diamond cubic Si (Fd-3m), interstitial Ni, neutral by HSE06 (remark: rough, as an atom is too loosely held to be harmonic) → radial force constant k_r between Ni and each of its 3 nearest Si neighbours 4.2 eV/Å², radial spring constant between nickel and the 4th to 6th closest silicon atoms 3.4 eV/Å²